Computed values

- LaZn2P2 in P-3m1: r2SCAN La 5d contribution to N(EF) in states per eV per La atom 0.98, La 4f contribution to N(EF) in states per eV per La atom 0.14, Zn 3d contribution to N(EF) in states per eV per Zn atom 0.012, P 3p contribution to N(EF) in states per eV per P atom 0.15
- BaGa2Sn in Pnma: r2SCAN Ba 5d contribution to N(EF) in states per eV per Ba atom 0.29, Ga 4s contribution to N(EF) in states per eV per Ga atom 0.042, Ga 4p contribution to N(EF) in states per eV per Ga atom 0.21, Sn 5s contribution to N(EF) in states per eV per Sn atom 0.078, Sn 5p contribution to N(EF) in states per eV per Sn atom 0.18
- SrPd7Bi2P2 in C2/m: r2SCAN Sr 4d contribution to N(EF) in states per eV per Sr atom 0.27, Pd 4d contribution to N(EF) in states per eV per Pd atom 0.26, Bi 6s contribution to N(EF) in states per eV per Bi atom 0.075, Bi 6p contribution to N(EF) in states per eV per Bi atom 0.46, P 3p contribution to N(EF) in states per eV per P atom 0.47
- Eu3NpO7 in P-1: r2SCAN Eu 5d contribution to N(EF) in states per eV per Eu atom 0.042, Eu 4f contribution to N(EF) in states per eV per Eu atom 2.94, Np 6d contribution to N(EF) in states per eV per Np atom 0.008, Np 5f contribution to N(EF) in states per eV per Np atom 0.33, O 2p contribution to N(EF) in states per eV per O atom 0.073